Computed values

C-doped Σ5 (001) twist grain boundary in fcc Ir, one solute atom per 0.74 nm² / DFT-PBEsol (remark: only its sign in r2SCAN was checked against measurements) / Rice-Wang change in work of separation per solute atom, solute left in its as-cleaved position (negative if embrittling) -0.62 eV
Al-for-Ni substitution at the bilayer-graphene/Pnma NiSi(010) coincidence interface, one solute atom per 1.13 nm², matched at 4:21 surface cells, rotated by 12.6°, graphene strained by 2.4% and 1% / r2SCAN+rVV10 (remark: the same calculation in r2SCAN missed its lab check; an idealized interface, with no sites tried inside the graphene) / per-solute change in Griffith work of fracture with the solute retained on the graphene surface (Rice-Wang theory, negative if embrittling) 2.83 eV / ΔW$_{sep}$ per unit area, solute residing on the graphene fracture face 0.40 J/m²
interstitial B at the metastable form of the coincidence interface of Si-terminated NiSi2(111) with N-terminated TiN(111), one solute atom per 0.88 nm², matched at 7:12 surface cells, rotated by 10.9°, TiN strained by -2.8% and -2.8% / DFT-r2SCAN (remark: this method missed its lab check; an idealized interface, with no sites tried inside the TiN; the clean interface may be only metastable; the conductor would break within itself first; the fracture surfaces are metastable) / Rice-Wang ΔW$_{sep}$ per solute, solute retained on the cleaved NiSi$_{2}$ surface (< 0 embrittling) 0.35 eV / segregation-induced change in W$_{sep}$ per unit area (solute staying on the NiSi$_{2}$ fracture surface) 0.06 J/m²
solute Ni atom at the [1$\bar{1}$0] symmetric tilt CSL boundary Σ19(331) in FCC Cu, one solute atom per 1.11 nm² / DFT-r2SCAN (remark: only its sign was checked against measurements) / Rice-Wang ΔW$_{sep}$ per solute, most favorable free-surface site on either side of the fracture (< 0 embrittling) 0.08 eV / ΔW$_{sep}$ (solute at its lowest-energy fracture-surface site) 0.01 J/m²
Ru Σ7 (0001) twist GB (hcp) with Ni, one solute atom per 1.33 nm² / DFT-r2SCAN (remark: only its sign was checked against measurements) / Rice-Wang ΔW$_{sep}$ per solute, most favorable free-surface site on either side of the fracture (< 0 embrittling) -0.01 eV / ΔW$_{sep}$ (solute at its lowest-energy fracture-surface site) 0.00 J/m²
Ga at the Σ11 (332)[1-10] symmetric tilt grain boundary in bcc Mo, one solute atom per 0.93 nm² / DFT-PBEsol (remark: only its sign in r2SCAN was checked against measurements) / Rice-Wang ΔW$_{sep}$ per solute, most favorable free-surface site on either side of the fracture (< 0 embrittling) -1.07 eV
Ge at the coincidence interface of Ru(0001) with Ti-terminated TiN(111), one solute atom per 1.01 nm², matched at 16:13 surface cells, rotated by 13.9°, TiN strained by 0.3% and 0.3% / DFT-r2SCAN (remark: this method missed its lab check; an idealized interface, with no sites tried inside the TiN; the conductor would break within itself first) / Rice-Wang change in cleavage work per impurity atom (negative when embrittling), impurity left on the Ru side of the cleaved interface -0.97 eV / Δ(2γ_int), solute on the Ru fracture surface -0.15 J/m²
H at the Σ9 (221)[1-10] symmetric tilt grain boundary in bcc W, one solute atom per 0.90 nm² / DFT-PBEsol (remark: only its sign in r2SCAN was checked against measurements) / Rice-Wang ΔW$_{sep}$ per solute, most favorable free-surface site on either side of the fracture (< 0 embrittling) -0.88 eV
La at the Cu(111)/β-Si$_{3}$N$_{4}$(0001) coincidence interface, one solute atom per 0.50 nm², matched at 9:1 surface cells, rotated by 0°, Si3N4 strained by -0.3% and -0.3% / DFT-PBEsol (remark: the same calculation in r2SCAN missed its lab check; an idealized interface, with no sites tried inside the Si3N4; the conductor would break within itself first; the fracture surfaces are metastable) / Rice-Wang change in cleavage work per impurity atom (negative when embrittling), impurity left on the Cu side of the cleaved interface -1.53 eV